[HSE06-D3(BJ)//r2SCAN+rVV10 with a CCSD(T) cluster correction] β-Si3N4(0001) with 6.0 NH2 and 6.0 NH per nm², etch step (*N)2(*NH)Si(OCH3) + HF(g) → (*N)2(*NH)SiF + CH3OH(g) (HF replacing OCH3), 1.50 nm² cell (remark: r2SCAN+rVV10 missed its lab check on barriers): activation energy Ea with respect to the adsorbed reactant state = 2.26 eV
[HSE06 hybrid DFT] near-interface Si vacancy in Si₂N₂O/Si(001), d = 5.0 Å into Si from interface 2, 4 bonded Si neighbours (remark: one site in one model): net spin magnetic moment in charge state 0 = 0.00 Bohr magnetons, minimum silicon–silicon separation across the vacancy in the 0 charge state = 2.67 Å
[PBE0-D3(BJ)//ωB97X-D3(BJ)] encounter complex for gas-phase conversion of TaH₂I₃ and AlH₃ into TaH₃I₂ and AlH₂I by ligand exchange, in the singlet electronic state (remark: not checked against measurements): ΔH_298 with respect to the isolated reactants = -145.4 kJ/mol
[r2SCAN+rVV10] clean Ru(0001) surface, C atom (bonded to O and Co, and to 3 Ru of the surface; one of 4 alike) of intact adsorbed dicobalt hexacarbonyl tert-butylacetylene, 0.63 nm⁻² coverage (remark: partly dissociated, with a bond stretched by over 18%): bonded C–O distance = 1.24 Å, bonded C–Co distance = 1.89 Å, minimum adsorbate–substrate bond length d(C–Ru) = 2.12 Å, d_max(C–Ru) to the surface = 2.21 Å, height above the topmost non-hydrogen atom of the adsorbate-free surface = 1.6 Å
[DD-PBE0 on HSE06 geometries] AlN (aluminium nitride), Mn(Al), charge 0, spin 2, about C3v symmetry, nucleus: Mn with 4 N at 1.91 to 1.99 Å, part of the defect and with the most spin (remark: not checked against measurements): CQ(⁵⁵Mn) = 119 MHz
[HSE06 hybrid DFT] C (Fd-3m), Al on C's site next to Be on C's site, in its lowest form at each charge: relaxation volume of the defect with charge 0 = 9.4 Å3, lower bound over defect orientations of the formation energy change per unit tensile biaxial strain in the (001) plane, defect charge 0 = -535 meV/%, upper bound over defect orientations of the formation energy change per unit tensile biaxial strain in the (001) plane, defect charge 0 = -463 meV/%, strain derivative of the defect formation energy for uniaxial stress along [110] (tensile strain positive), charge state 0, minimum over defect orientations = -384 meV/%, dE_f/dε for uniaxial stress ∥ [110] (ε > 0 in tension, q = 0, max. over orientations) = -145 meV/%
[r2SCAN meta-GGA] extra H₂O molecule, whole or dissociated into two OH groups, in amorphous Ga-Zn oxide (Ga:Zn = 1:2), at a site beside a void where it rests at charge 0 as two hydroxyls, with O bonded to Ga at 1.86 Å, Ga at 1.88 Å, and O bonded to Zn at 2.01 Å, Zn at 2.06 Å, Zn at 2.07 Å (remark: a learned potential made the glass; not checked against measurements, and a related check on crystals missed; one site in one model; includes a lasting rearrangement of the glass): energy of two hydroxyls relative to the intact molecule = -0.23 eV
[HSE06 hybrid DFT] Ge (germanium), Si(Ge)-Fᵢ pair, most stable configuration of each charge state: Fermi level above EV at which the stable charge state changes between +1 and -1, for a hydrostatic volume change of -1.5% = 0.147 eV, Fermi level above EV at which the stable charge state changes between +1 and -1, for a hydrostatic volume change of +1.5% = 0.222 eV, charge transition level ε(+1/-1) relative to the VBM at -2% biaxial strain in the (001) plane, most favorable defect orientation = 0.023 eV, charge transition level ε(+1/-1) relative to the VBM at +2% biaxial strain in the (001) plane, most favorable defect orientation = 0.074 eV, (+1/-1) charge transition level above the VBM at -1% strain under uniaxial stress along [110], most favorable defect orientation = 0.117 eV, (+1/-1) charge transition level above the VBM at +1% strain under uniaxial stress along [110], most favorable defect orientation = 0.173 eV
[rev-vdW-DF2] loss of one H atom from adsorbed SiH₃ to the Pt(111) surface, leaving SiH₂* and H* (remark: not checked against measurements): energy change of the surface reaction, each species adsorbed on its own = -1.05 eV
[r2SCAN meta-GGA] ruthenium interstitial in amorphous ZrSiO₄, +4 charge state, Fermi level at the middle of the gap, averaged over supercells using the most stable site in each (remark: not checked against measurements; a learned potential made the glass): solution energy relative to bulk Ru = 4.59 eV, solution energy relative to a free Ru atom = -1.68 eV
[optB88-vdW//rev-vdW-DF2] the reaction CH3CH(CH3)NC(CH2)NCH(CH3)CH3* → CH3CH(CH3)NC(CH)NCH(CH3)CH3* + H* on Co/Si-terminated CoSi2(110) (remark: the same calculation in rev-vdW-DF2 missed its lab check): activation energy from the adsorbed reactant = 0.80 eV
[r2SCAN ΔSCF] 2H-tungsten disulphide, Cl(S)-Nb(W) pair, 2H polytype, at the measured lattice, charge 0, atom: Cl with 2 W at 2.47 Å, 1 Nb at 2.50 Å and 4 S at 3.14 to 3.17 Å, part of the defect (remark: such values missed their lab check, which had only other elements): Cl 2p BE shift referenced to the chlorine-on-sulfur defect with charge +1 = -0.65 eV, Cl 2p initial-state CLS vs. Cl_S (q = +1) = -0.72 eV, final-state contribution to the Cl 2p core-level shift relative to Cl on the S site in charge state +1 = 0.07 eV
[r2SCAN+rVV10] amorphous Si₂N₂O with NH₂, OH and NH surface densities of 1.7, 3.4 and 3.4 nm⁻², respectively, etch step (*N)(*O)2Si(NH2) + H2O(g) → (*N)(*O)Si(NH2)(OH) + *OH (H2O breaking the Si-O back bond), fourfold-coordinated Si, initially 1.63/1.64 Å from its O neighbors and 1.71/1.72 Å from its N neighbors, 1.63 Å bond dissociates, 1.18 nm² simulation cell (remark: one patch of a glass that a learned potential made; one site of one small amorphous model; the surface is metastable, as it has a lower form): zero-point contribution to the activation barrier measured from the adsorbed reactant = -0.08 eV, ΔZPE (separated reactants → TS) = 0.04 eV, zero-point energy correction to the adsorption energy prior to reaction = 0.12 eV
[HISS] an O vacancy with added F near the interface of SiO2 on 4H-SiC(11-20), 0.6 Å into the amorphous SiO2 from interface 1 (remark: one site in one model; a metastable level in HSE06; the same calculation in HSE06 missed its lab check): thermodynamic charge-state transition energy (+1/0) measured from the valence band top of 4H-SiC = 3.33 eV, thermodynamic charge-state transition energy (0/-1) measured from the valence band top of 4H-SiC = 2.21 eV
[ωB97X-D3(BJ)] TS of the protolysis WCl₄F(g) + HF(g) → WCl₃F₂(g) + HCl(g), doublet-state reaction: distance between the H and Cl atoms of the bond being made = 1.47 Å, Mayer's bond order for the nascent hydrogen-chlorine bond = 0.62
[r2SCAN molecular dynamics] (101) face of α-cristobalite SiO₂ with 4.9 OCH₃ per square nanometre, recoil ejection of SiO(CH3) from the surface, 31.68 eV of recoil energy imparted along the outward normal to the entire SiO(CH₃) moiety, attached via 3 Si–O bonds with its Si lying 3.33 Å beneath the topmost atom, 1.63 nm² simulation cell, 0 K, single run: sum of the sphere-projected local magnetic moments on the SiO(CH₃) at 5.3 fs = 0.00 Bohr magnetons, sum of the sphere-projected local magnetic moments on the SiO(CH₃) at 10.56 fs = 0.00 Bohr magnetons, sum of the sphere-projected local magnetic moments on the SiO(CH₃) at 16.57 fs = 0.24 Bohr magnetons, sum of the sphere-projected local magnetic moments on the SiO(CH₃) at 24.12 fs = 0.28 Bohr magnetons, sum of the sphere-projected local magnetic moments on the SiO(CH₃) at 31.28 fs = 0.05 Bohr magnetons, sum of the sphere-projected local magnetic moments on the SiO(CH₃) at 40.07 fs = 0.01 Bohr magnetons
[HSE06 hybrid DFT] HfO₂ (polar orthorhombic, Pca2_1) with Sr on 3.12% of cation sites and O-site vacancies of which 1.56% of O sites are compensating and 1.56% uncompensated, zero stress, single Hf₃₁SrO₆₂ SQS, single domain, axis 1 ∥ long axis, axis 3 ∥ P (fluorite reference) (remark: not checked against measurements): piezoelectric tensor component e33 = -1.30 C/m2, piezoelectric tensor component e31 = -1.62 C/m2, piezoelectric tensor component e32 = -1.38 C/m2, piezoelectric tensor component e15 = -0.28 C/m2, piezoelectric tensor component e24 = 0.50 C/m2
[transition-state theory on r2SCAN+rVV10] Ir adatom on Au(100) (remark: this method missed its lab check on barriers; the adatom is metastable, as it's lower once it enters or rearranges the surface; functionals disagree on its spin; the prefactor is assumed, and may be tenfold off; only a scale, as the barrier is under 3 kT): kex per path, adatom ↔ surface atom (T = 400 °C) = 2.9e+11 s⁻¹
[LAK on r2SCAN geometries] amorphous In-Ga oxide (In:Ga = 2:1), In atom (bonded to 5 O at 2.07 to 2.13 Å), defect-free, quenched sample 8 (remark: such values missed their lab check, which had only other elements; a learned potential made the glass; the sign means little, as η is near 1): ¹¹⁵In NMR quadrupolar coupling parameter C_Q = 147 MHz
[r2SCAN+rVV10] Cl₂ adsorbed on aminated monoclinic HfO₂ (001) with surface densities of 3.8 bridging NH₂ and 3.8 bridging OH per nm², molecular adsorption, coverage 0.95 nm⁻² (remark: the surface is metastable, as it has a lower form; at best metastable, as a reacted form is lower in r2SCAN+rVV10; a bond of the surface opens): surface deformation energy = 0.90 eV, adsorbate deformation energy = 0.66 eV, interaction energy (E_int) of the distorted fragments, adsorbate and surface = -2.20 eV, nonlocal dispersion component of E_ads = -0.24 eV, ΔZPE of adsorption = 0.03 eV, ω_max of the adsorbate (harmonic) = 293 1/cm
[r2SCAN+rVV10] one Ne atom on free-standing graphene with a trivacancy, physisorbed: absolute height relative to the sheet midplane = 2.63 Å, distance to the defect center projected onto the sheet plane = 0.00 Å, Bader net charge Q_Ne = -0.01 e, distance d(Ne–C) from the guest Ne to the sheet's closest C = 3.09 Å, maximum atomic displacement in the sheet = 0.02 Å, total m_spin = 1 Bohr magnetons
[r2SCAN meta-GGA] Si (elemental silicon), Cl(Si), +2 charge state with 1 unpaired e⁻ (remark: its structure depends on the supercell's size): dNN(Cl–Si) = 2.27 Å, distance from Cl to each of its 2nd to 4th closest Si neighbours = 2.86 Å
[r2SCAN+rVV10//rev-vdW-DF2] IrF6 adsorbed on Si-terminated IrSi(011) (axes b < a < c) precovered with 3.8 N(CH3)2 per nm², surface cell area 1.57 nm² (remark: the same calculation in rev-vdW-DF2 missed its lab check on clean surfaces; the layer rearranges into a higher form than its reference, and a lower one may exist): adsorption energy, with more negative values meaning stronger binding = -5.20 eV
[LAK ΔSCF on r2SCAN geometries] amorphous In-Ga-Zn oxide (In:Ga:Zn = 1:1:2), Zn atom (neighbours O at 1.83, 1.93 and 2.02 Å; nearest metal In at 3.19 Å; 2.32 Å from the defect) at an O vacancy (charge +2; the missing O was bonded to 2 In and 2 Zn; nearest metals Zn at 2.3 Å, In at 2.3 Å, In at 2.3 Å, Zn at 2.8 Å and Zn at 3.2 Å) (remark: not checked against measurements; a learned potential made the glass; without the cell's charged background, about 0.2 eV higher per unit of positive charge): Zn 2p BE shift vs. mean Zn BE of the defect-free film = 0.88 eV